{"formula": "amorphous oxide with a metal composition of In:Ga:Zn = 5:1:6", "case": "O atom (bonded to 3 In and 1 Zn; 3.24 Å from the defect) at an O vacancy holding one H (charge -1; as H on metal; the missing O was bonded to 1 In, 1 Ga and 1 Zn; nearest metals In at 1.7 Å, In at 2.0 Å, In at 2.3 Å, Zn at 2.3 Å and Zn at 3.7 Å)", "xc": "r2SCAN meta-GGA", "remark": "such values missed their lab check; a learned potential made the glass; the structure isn't a minimum in HSE06; metals trap two of the electrons, and in HSE06 such forms are almost never as stable as charge +1", "nuclear quadrupole coupling constant C_Q of ¹⁷O [MHz]": -2.40, "quadrupolar asymmetry parameter ηQ": 0.48}
{"formula": "amorphous In-Ga-O with In:Ga = 1:2", "case": "O atom (bonded to 1 In and 2 Ga at 1.80 to 2.11 Å), quenched structure 2, no defects", "xc": "r2SCAN with semicore states", "remark": "such values missed their lab check; a learned potential made the glass", "nuclear quadrupole coupling constant C_Q of ¹⁷O [MHz]": -4.22}
{"formula": "low-density amorphous InGaZnO₄ (4.75 g/cm³)", "case": "O atom (bonded to 2 In and 1 Zn at 1.91 to 2.10 Å), quenched structure 7, no defects", "xc": "r2SCAN with semicore states", "remark": "such values missed their lab check; a learned potential made the glass", "nuclear quadrupole coupling constant C_Q of ¹⁷O [MHz]": 4.72}
{"formula": "amorphous In-Zn-O with In:Zn = 5:1", "case": "O atom (bonded to 4 In; 3.97 Å from the defect) (the lower in coupling of 2 such) at an O vacancy (charge +2; the missing O was bonded to 4 In; nearest metals In at 2.1 Å, In at 2.2 Å, In at 2.3 Å, In at 2.3 Å and In at 3.4 Å)", "xc": "HSE06 on r2SCAN geometries", "remark": "such values missed their lab check; a learned potential made the glass; includes a lasting rearrangement of the glass", "nuclear quadrupole coupling constant C_Q of ¹⁷O [MHz]": -1.04}
{"formula": "amorphous Ga-Zn-O with Ga:Zn = 1:2", "case": "O atom (bonded to 1 Ga and 2 Zn; 2.98 Å from the defect) at an O vacancy holding two H (charge +2; as one H on metal and a hydroxyl; the missing O was bonded to 2 Ga and 1 Zn; nearest metals Ga at 1.8 Å, Ga at 1.9 Å, Zn at 2.3 Å, Zn at 2.7 Å and Zn at 3.6 Å)", "xc": "r2SCAN meta-GGA", "remark": "such values missed their lab check; a learned potential made the glass", "nuclear quadrupole coupling constant C_Q of ¹⁷O [MHz]": 4.37, "quadrupolar asymmetry parameter ηQ": 0.63}
{"formula": "amorphous In-Ga-Zn oxide (In:Ga:Zn = 4:1:1)", "case": "O atom (bonded to 2 In and 1 Zn; to 3 In and 1 Zn without the defect; 3.34 Å from the defect) at an O vacancy (charge 0; the missing O was bonded to 3 In and 1 Zn; nearest metals In at 1.9 Å, In at 2.0 Å, In at 2.4 Å, Zn at 2.7 Å and Ga at 3.6 Å)", "xc": "r2SCAN meta-GGA", "remark": "such values missed their lab check; a learned potential made the glass; it may ionize in a larger cell", "nuclear quadrupole coupling constant C_Q of ¹⁷O [MHz]": 5.85, "quadrupolar asymmetry parameter ηQ": 0.16}
{"formula": "amorphous oxide with a metal composition of In:Ga:Zn = 3:1:1", "case": "O atom (bonded to 2 In and 2 Ga; to 2 In and 1 Ga without the defect; 3.69 Å from the defect) at an O vacancy holding two H (charge 0; as two H on metals; the missing O was bonded to 1 In and 3 Zn; nearest metals Zn at 1.9 Å, Zn at 2.1 Å, In at 2.1 Å, Zn at 2.8 Å and Zn at 3.3 Å)", "xc": "LAK on r2SCAN geometries", "remark": "such values missed their lab check; a learned potential made the glass", "nuclear quadrupole coupling constant C_Q of ¹⁷O [MHz]": 2.46}
{"formula": "amorphous oxide with a metal composition of In:Ga:Zn = 2:3:1", "case": "O atom (bonded to 2 Ga and 1 Zn; 3.14 Å from the defect) at an O vacancy holding one H (charge +1; as H on metal; the missing O was bonded to 1 In and 2 Ga; nearest metals Ga at 2.0 Å, In at 2.0 Å, Ga at 2.4 Å, Ga at 3.5 Å and Zn at 3.5 Å)", "xc": "r2SCAN meta-GGA", "remark": "such values missed their lab check; a learned potential made the glass", "nuclear quadrupole coupling constant C_Q of ¹⁷O [MHz]": 5.54, "quadrupolar asymmetry parameter ηQ": 0.47}
{"formula": "amorphous oxide with a metal composition of In:Ga:Zn = 1:1:2", "case": "O atom (neighbours Ga at 1.85 Å (which has 4 O), Zn at 1.99 Å (4 O), Zn at 2.04 Å (4 O), Zn at 2.22 Å (4 O); 2.37 Å from the defect) at interstitial H (charge -1; as H on metal; nearest metals Zn at 1.7 Å, In at 1.9 Å, Zn at 2.3 Å, Zn at 2.9 Å and Ga at 3.1 Å)", "xc": "r2SCAN meta-GGA", "remark": "such values missed their lab check; a learned potential made the glass; usually not the lowest form at this charge; includes a lasting rearrangement of the glass", "nuclear quadrupole coupling constant C_Q of ¹⁷O [MHz]": -3.50, "quadrupolar asymmetry parameter ηQ": 0.74}
{"formula": "amorphous In-Ga-Zn oxide (In:Ga:Zn = 2:1:1)", "case": "O atom (bonded to 3 In and 1 Ga; 3.07 Å from the defect) at interstitial H (charge -1; as a hydroxyl; nearest metals In at 2.7 Å, In at 2.8 Å, In at 2.9 Å, Ga at 2.9 Å and Ga at 2.9 Å)", "xc": "r2SCAN meta-GGA", "remark": "such values missed their lab check; a learned potential made the glass; metals trap two of the electrons, and in HSE06 such forms are almost never as stable as charge +1; includes a lasting rearrangement of the glass", "nuclear quadrupole coupling constant C_Q of ¹⁷O [MHz]": -1.91, "quadrupolar asymmetry parameter ηQ": 0.77}
{"formula": "amorphous In-Zn-O with In:Zn = 1:5", "case": "O atom (bonded to 1 In and 3 Zn; 3.28 Å from the defect) at an O vacancy (charge 0; the missing O was bonded to 3 In; nearest metals In at 1.8 Å, In at 1.9 Å, In at 2.3 Å, Zn at 3.1 Å and Zn at 3.2 Å)", "xc": "LAK on r2SCAN geometries", "remark": "such values missed their lab check; a learned potential made the glass", "nuclear quadrupole coupling constant C_Q of ¹⁷O [MHz]": 0.63}
{"formula": "amorphous In-Zn-O with In:Zn = 2:1", "case": "O atom (bonded to 3 In and 1 Zn; 2.86 Å from the defect) at interstitial H (charge -1; as H on metal; nearest metals Zn at 1.6 Å, Zn at 1.7 Å, In at 3.0 Å, Zn at 3.3 Å and In at 3.4 Å)", "xc": "HSE06 on r2SCAN geometries", "remark": "such values missed their lab check; a learned potential made the glass; usually not the lowest form at this charge", "nuclear quadrupole coupling constant C_Q of ¹⁷O [MHz]": -1.24}
{"formula": "amorphous oxide with a metal composition of In:Ga:Zn = 1:3:6", "case": "O atom (bonded to 1 In, 1 Ga and 1 Zn at 1.83 to 2.09 Å) (the lower in coupling of 2 such), quenched structure 4, no defects", "xc": "r2SCAN with semicore states", "remark": "such values missed their lab check; a learned potential made the glass", "nuclear quadrupole coupling constant C_Q of ¹⁷O [MHz]": 4.57}
{"formula": "amorphous In-Ga-Zn oxide (In:Ga:Zn = 2:2:1)", "case": "O atom (bonded to 2 In, 1 Ga and 1 Zn at 1.84 to 2.60 Å), defect-free, quenched sample 7", "xc": "r2SCAN with semicore states", "remark": "such values missed their lab check; a learned potential made the glass; the sign means little, as η is near 1", "nuclear quadrupole coupling constant C_Q of ¹⁷O [MHz]": -4.26}
{"formula": "amorphous oxide with a metal composition of In:Ga:Zn = 2:1:2", "case": "O atom (bonded to 3 In and 1 Zn; 2.59 Å from the defect) at an O vacancy holding two H (charge +2; as one H on metal and a hydroxyl; the missing O was bonded to 2 In and 2 Zn; nearest metals In at 2.2 Å, In at 2.6 Å, Zn at 2.7 Å, Zn at 3.0 Å and In at 3.8 Å)", "xc": "r2SCAN meta-GGA", "remark": "such values missed their lab check; a learned potential made the glass; the structure isn't a minimum in HSE06", "nuclear quadrupole coupling constant C_Q of ¹⁷O [MHz]": 1.34, "quadrupolar asymmetry parameter ηQ": 0.78}
{"formula": "amorphous In-Ga-Zn oxide (In:Ga:Zn = 4:2:3)", "case": "O atom (bonded to 1 In, 1 Ga and 1 Zn; 2.74 Å from the defect) at interstitial H (charge -1; as a hydroxyl; nearest metals Zn at 2.6 Å, In at 2.6 Å, In at 2.7 Å, Ga at 2.8 Å and Ga at 3.1 Å)", "xc": "HSE06 on r2SCAN geometries", "remark": "such values missed their lab check; a learned potential made the glass; it may ionize in a larger cell; metals trap two of the electrons, and in HSE06 such forms are almost never as stable as charge +1", "nuclear quadrupole coupling constant C_Q of ¹⁷O [MHz]": 3.31}